DFT results

Calculations on the reaction Rh(acac)(cod)* → Rh(acac)* + cod* on Rh(111) precovered with 5.1 O per nm² (1.57 nm² cell, acac: acetylacetonate, cod: 1,5-cyclooctadiene) with harmonic transition-state theory on r2SCAN+rVV10//rev-vdW-DF2 (remark: the same calculation in rev-vdW-DF2 missed its lab check on clean surfaces' barriers; the barrier may be far too high, as the path may not begin at the reactant's lowest pose; only an estimate, as no saddle converged; the slab's lower magnetic state isn't used; may be too fast, as any rise to the separated fragments isn't counted) yield a 200 °C forward rate constant, log10(k/s⁻¹) of -8.2, a 300 °C forward rate constant, log10(k/s⁻¹) of -4.3 and a 400 °C forward rate constant, log10(k/s⁻¹) of -1.5.
Calculations on H loss from SiH$_3$Cl* to give SiH$_2$Cl* and H* on the Si-terminated (111) facet of CoSi$_2$ already carrying 5.4 Co adatoms per nm² (1.12 nm² cell) with harmonic transition-state theory on RPBE//rev-vdW-DF2 (remark: an adsorbed state may be short-lived; it may split as it lands; DFT didn't follow the whole path) yield a 200 °C forward rate constant, log10(k/s⁻¹) of 12.8, a 300 °C forward rate constant, log10(k/s⁻¹) of 12.8 and a 400 °C forward rate constant, log10(k/s⁻¹) of 12.8.
Calculations on the AlH(CH$_3$)$_2$* → Al(CH$_3$)$_2$* + H* step on the (001) face of Al/Cu-terminated η2-CuAl, indexed with b < c < a with harmonic transition-state theory on r2SCAN+rVV10//rev-vdW-DF2 (remark: the same calculation in rev-vdW-DF2 missed its lab check on barriers) yield a 200 °C forward rate constant, log10(k/s⁻¹) of 5.9, a 300 °C forward rate constant, log10(k/s⁻¹) of 7.2, a 400 °C forward rate constant, log10(k/s⁻¹) of 8.2, a log10(k$_{rev}$/s⁻¹) at 300 °C, per site at unit coverages of 10.1 and a log10 of the probability of reaction per surface impingement from the gas at 300 °C of 0.0.
With harmonic transition-state theory on optB88-vdW//rev-vdW-DF2, we obtain for the reaction SiBr2CH3* → CH3* + SiBr2* on Si-terminated ZrSi2(021) (axes c < a < b) (remark: the same calculation in rev-vdW-DF2 missed its lab check on barriers) a 200 °C forward rate constant, log10(k/s⁻¹) of -4.0, a 300 °C forward rate constant, log10(k/s⁻¹) of -1.1, a 400 °C forward rate constant, log10(k/s⁻¹) of 0.9 and a log10(k$_{rev}$/s⁻¹) at 300 °C, per site at unit coverages of -2.9.